Calculations on the (10-11) surface of Zr3TaCo8 in R3m with DFT-r2SCAN yield a surface energy of 2.36 J/m².